DFT results

Q: What does DFT (PBEsol) give for the palladium selenide PdSe2 [P21/c] (pressurized to 3 GPa)?
A: The maximum distance from Se to its first-shell neighbors is 2.504 Å and the volume change is -5.469 %.

Q: What does r²SCAN+D3(BJ) give for TeSe3O8 [Ama2] (-1% uniaxial strain along [010])?
A: The maximum distance from Se to its first-shell neighbors is 1.811 Å and the avg. transverse strain ε_T is 0.240 %.

Q: What does DFT (r2SCAN) give for Sc3Sb2Se [Immm] (-2.4% uniaxial deformation along [100])?
A: The maximum distance from Se to its first-shell neighbors is 2.891 Å and the avg. transverse strain ε_T is 0.669 %.

Task: estimate the HSE06+D3 result for TeSe2 [C2] (-1.6% uniaxial deformation along [010]).
Answer: maximum distance from Se to its first-shell neighbors 2.567 Å

Task: estimate the r²SCAN+D3(BJ) result for As4Se3Te3 [Cm] (-2% biaxial strain in the (100) plane).
Answer: maximum distance from Se to its first-shell neighbors 2.930 Å and ε_⊥ (normal to the (100) plane) 1.736 %

Task: estimate the hybrid DFT (HSE06) result for Li2GeSe3 [Imm2] ((001)-plane biaxial strain: +2%).
Answer: maximum distance from Se to its first-shell neighbors 2.643 Å and ε_⊥ (normal to the (001) plane) -2.228 %

Q: What does DFT (r2SCAN) give for Zn2Be2TeSe3 [Pm] ((100)-plane biaxial strain: +2%)?
A: The maximum distance from Se to its first-shell neighbors is 2.521 Å and the ε_⊥ (normal to the (100) plane) is -0.859 %.

Task: estimate the DFT (r2SCAN) result for the yttrium gallium selenide Y3GaSe2 [Immm] ((001)-plane biaxial strain: -1%).
Answer: maximum distance from Se to its first-shell neighbors 2.935 Å and ε_⊥ (normal to the (001) plane) 0.694 %

Task: estimate the DFT (r2SCAN) result for NaCuSe [Cmcm] (at 8 GPa).
Answer: maximum distance from Se to its first-shell neighbors 2.258 Å and volume change -18.11 %

Q: What does DFT (r2SCAN) give for Pb2MgSnSe4 [P2/m] (+0.75% uniaxial strain along [010])?
A: The maximum distance from Se to its first-shell neighbors is 3.141 Å and the avg. transverse strain ε_T is -0.220 %.

Q: What does hybrid DFT (HSE06) give for wurtz-stannite CdCu2SiSe4 (+3% uniaxial deformation along [010])?
A: The maximum distance from Se to its first-shell neighbors is 2.684 Å and the avg. transverse strain ε_T is -0.859 %.

Q: What does DFT (r2SCAN) give for Ga2MgSe3Te [P1]?
A: The maximum distance from Se to its first-shell neighbors is 2.598 Å.

Task: estimate the DFT (r2SCAN) result for K3GeSe3 [C2/m] (-1.2% biaxial strain in the (010) plane).
Answer: maximum distance from Se to its first-shell neighbors 2.367 Å and ε_⊥ (normal to the (010) plane) 0.898 %

Task: estimate the r²SCAN+D3(BJ) result for Se [C2/m] (pressurized to 4 GPa).
Answer: maximum distance from Se to its first-shell neighbors 2.150 Å and volume change -18.29 %

Task: estimate the DFT (r2SCAN) result for the scandium copper silver selenide Sc2CuAgSe4 [Cm] (pressurized to 6 GPa).
Answer: maximum distance from Se to its first-shell neighbors 2.761 Å and volume change -8.707 %

Q: What does DFT (r2SCAN) give for ordered In2S0.5Se0.5 [C2/m] ((001)-plane biaxial strain: +2%)?
A: The maximum distance from Se to its first-shell neighbors is 2.958 Å and the ε_⊥ (normal to the (001) plane) is -2.476 %.